DFT results

MgSnGeO5 [Amm2], N substituting for O (site 6 of 6), 1 in 30
functional: DFT (PBEsol)
total magnetization of the cell: 1 Bohr magnetons
largest atomic spin magnetic moment: 0.786 Bohr magnetons

Ba3CdF8 [Pm], K_Ba (site 1 of 3), on 1 of 6 sublattice sites
functional: DFT (PBEsol)
total magnetization of the cell: 1 Bohr magnetons
largest atomic spin magnetic moment: 0.166 Bohr magnetons

GeSi2N4 [P2_1/m], neutral Vac_N (site 3 of 4), 28 atoms/cell
functional: DFT (PBE)
remark: doubtful
total magnetization of the cell: 0.500 Bohr magnetons
largest atomic spin magnetic moment: 0.168 Bohr magnetons

LiAuS [Fddd], Bi substituting for S, 1 in 8
functional: PW91
remark: doubtful
total magnetization of the cell: 0.111 Bohr magnetons
largest atomic spin magnetic moment: 0.025 Bohr magnetons

NaO [P31m], P_O (site 1 of 2), on 1 of 18 sublattice sites
functional: DFT (LDA)
total magnetization of the cell: 1 Bohr magnetons
largest atomic spin magnetic moment: 0.225 Bohr magnetons

Al3P2As [P3m1], Ge substituting for Al (next to 4 P), 1 in 12
functional: rSCAN
remark: doubtful: the moment doesn't fit the electron count, so bands are partly filled on this k-mesh
total magnetization of the cell: 0.601 Bohr magnetons
largest atomic spin magnetic moment: 0.069 Bohr magnetons

TaNb2BiO10 [Amm2], Hf_Nb (site 1 of 2), on 1 of 4 sublattice sites
functional: DFT (LDA)
total magnetization of the cell: 0.999 Bohr magnetons
largest atomic spin magnetic moment: 0.196 Bohr magnetons

monoclinic KO3Cl [P21/m], neutral K vacancy, 40-atom cell
functional: PBEsol+D3
total magnetization of the cell: 0.994 Bohr magnetons
largest atomic spin magnetic moment: 0.065 Bohr magnetons

rutile NiF2, neutral Vac_F, 24 atoms/cell
functional: r²SCAN+rVV10
total magnetization of the cell: 1 Bohr magnetons
largest atomic spin magnetic moment: 1.698 Bohr magnetons

CdZnSeTe [R3m], Al_Zn, 25% Al doping
functional: DFT (LDA)
remark: doubtful
total magnetization of the cell: 0.066 Bohr magnetons
largest atomic spin magnetic moment: 0.014 Bohr magnetons

CaZrS3 [Pnma], P_S (next to 2 Zr), on 1 of 24 sublattice sites
functional: DFT (r2SCAN)
total magnetization of the cell: 1 Bohr magnetons
largest atomic spin magnetic moment: 0.358 Bohr magnetons

BeZnSe2 [R3m], neutral H_i, 28 atoms/cell
functional: DFT (PBE)
total magnetization of the cell: 1 Bohr magnetons
largest atomic spin magnetic moment: 0.154 Bohr magnetons

TiSnS3Se [P3m1], neutral Vac_S (site 1 of 3), 24 atoms/cell
functional: PBE+D3(BJ)
total magnetization of the cell: 1.936 Bohr magnetons
largest atomic spin magnetic moment: 0.430 Bohr magnetons

pyrite-type OsS2 [Pa-3], Ta substituting for Os, 12.5% Ta
functional: PBE+rVV10L
remark: doubtful: the moment doesn't fit the electron count, so bands are partly filled on this k-mesh
total magnetization of the cell: 1.106 Bohr magnetons
largest atomic spin magnetic moment: 0.476 Bohr magnetons

LaBiAl2O6 [R32], Zr_Bi, on 1 of 4 sublattice sites
functional: DFT (PBEsol)
remark: doubtful
total magnetization of the cell: 0.174 Bohr magnetons
largest atomic spin magnetic moment: 0.024 Bohr magnetons

BeI2 [C2/c], Cu substituting for Be, 1 in 10
functional: optB88-vdW
total magnetization of the cell: 0.969 Bohr magnetons
largest atomic spin magnetic moment: 0.250 Bohr magnetons